Nb2PdS6 (space group #12) | G0W0@r²SCAN | lifetime of electrons at 2 eV by G0W0: 6.1 fs | inelastic mean free path of electrons at 2 eV by G0W0: 1.3 nm | inelastic mean free path of electrons at 5 eV by G0W0: 0.5 nm | lifetime of holes at 2 eV by G0W0: 7.4 fs | inelastic mean free path of holes at 2 eV by G0W0: 1.5 nm
D019 MoRh3 (space group #194) | G0W0@r²SCAN | lifetime of electrons at 2 eV by G0W0: 5.1 fs | inelastic mean free path of electrons at 2 eV by G0W0: 2.1 nm | inelastic mean free path of electrons at 5 eV by G0W0: 1.6 nm | lifetime of holes at 2 eV by G0W0: 6.3 fs | inelastic mean free path of holes at 2 eV by G0W0: 2.0 nm
IrBi2 (space group #58), start: r²SCAN | G0W0@r²SCAN | lifetime of electrons at 2 eV by G0W0: 11.4 fs | inelastic mean free path of electrons at 2 eV by G0W0: 7.6 nm | lifetime of holes at 2 eV by G0W0: 6.8 fs | inelastic mean free path of holes at 2 eV by G0W0: 1.5 nm | inelastic mean free path of electrons at 5 eV by G0W0: 1.6 nm
parkerite-type Ni3Bi2S2 | G0W0@r²SCAN | lifetime of electrons at 2 eV by G0W0: 5.5 fs | inelastic mean free path of electrons at 2 eV by G0W0: 1.8 nm | inelastic mean free path of electrons at 5 eV by G0W0: 2.0 nm | lifetime of holes at 2 eV by G0W0: 7.0 fs | inelastic mean free path of holes at 2 eV by G0W0: 0.49 nm
Ta3C2O (space group C2/m), start: r²SCAN | G0W0@r²SCAN | lifetime of electrons at 2 eV by G0W0: 8.5 fs | inelastic mean free path of electrons at 2 eV by G0W0: 3.2 nm | lifetime of holes at 2 eV by G0W0: 6.9 fs | inelastic mean free path of holes at 2 eV by G0W0: 3.6 nm | inelastic mean free path of electrons at 5 eV by G0W0: 0.6 nm
Ti4Cd3 (space group #139), start: r²SCAN | G0W0@r²SCAN | lifetime of electrons at 2 eV by G0W0: 3.9 fs | inelastic mean free path of electrons at 2 eV by G0W0: 0.9 nm | lifetime of holes at 2 eV by G0W0: 3.4 fs | inelastic mean free path of holes at 2 eV by G0W0: 1.4 nm | inelastic mean free path of electrons at 5 eV by G0W0: 0.5 nm
HfZr3N4 (space group #166) | G0W0@r²SCAN | lifetime of electrons at 2 eV by G0W0: 7.2 fs | inelastic mean free path of electrons at 2 eV by G0W0: 6.7 nm | inelastic mean free path of electrons at 5 eV by G0W0: 1.1 nm | lifetime of holes at 2 eV by G0W0: 6.4 fs | inelastic mean free path of holes at 2 eV by G0W0: 5.73 nm
Rh2SnAs (space group #187) | G0W0@r²SCAN | lifetime of electrons at 2 eV by G0W0: 8.0 fs | inelastic mean free path of electrons at 2 eV by G0W0: 5.0 nm | inelastic mean free path of electrons at 5 eV by G0W0: 1.4 nm | lifetime of holes at 2 eV by G0W0: 5.4 fs | inelastic mean free path of holes at 2 eV by G0W0: 1.2 nm